(021) ZrSi2-type hafnium digermanide surface by r²SCAN → r2SCAN E_ads(H2, molecular) -0.09 eV
(100) HfNb2O6 surface in P42/mnm, tetragonal by r²SCAN → r2SCAN E_ads(H2, molecular) -0.23 eV
(101) lanthanum(III) oxide surface in P42/nmc, tetragonal by r²SCAN → r2SCAN E_ads(H2, molecular) -0.10 eV
MgZn2O3 in Cc, (010) surface by r²SCAN → r2SCAN E_ads(H2, molecular) -0.22 eV
(001) Sc4SeS4 surface in I4/m, tetragonal by r²SCAN → r2SCAN E_ads(H2, molecular) -0.16 eV
(010) ZrPdAgAu surface in Pmn21, orthorhombic by r²SCAN → r2SCAN E_ads(H2, molecular) -0.35 eV
(100) MoTcO6 surface in Fm-3m, cubic by r²SCAN → r2SCAN E_ads(H2, molecular) -0.09 eV
(010) ZnTaNbO6 surface in P21212, orthorhombic by r²SCAN → r2SCAN E_ads(H2, molecular) -0.18 eV
(01-14) Y6AuTe5 surface in P-3m1, trigonal by r²SCAN → r2SCAN E_ads(H2, molecular) -0.17 eV
(111) NiCuZn2 surface in P4/mmm, tetragonal by r²SCAN → r2SCAN E_ads(H2, molecular) -0.19 eV
(001) ordered Mg1.5Cd0.5RhCuSb2 surface in P-4m2, tetragonal by r²SCAN → r2SCAN E_ads(H2, molecular) -0.14 eV
Ti6NbV7S26 in P-3, (0001) surface by r²SCAN → r2SCAN E_ads(H2, molecular) -0.34 eV
Rh2SnAs in P21/m, (011) surface by r²SCAN → r2SCAN E_ads(H2, molecular) -0.13 eV
LaTh3CN3 in Pm-3m, (100) surface by r²SCAN → r2SCAN E_ads(H2, molecular) -0.10 eV
(110) MgMnSc4S8 surface in F-43m, cubic by r²SCAN → r2SCAN E_ads(H2, molecular) -0.18 eV
(010) Sr2TaN3 surface in C2/c, monoclinic by r²SCAN → r2SCAN E_ads(H2, molecular) -0.14 eV
Ag5CrF8 in Pnnm, (001) surface by r²SCAN → r2SCAN E_ads(H2, molecular) -0.23 eV
(100) RbKCaSnO4 surface in I-4, tetragonal by r²SCAN → r2SCAN E_ads(H2, molecular) -0.19 eV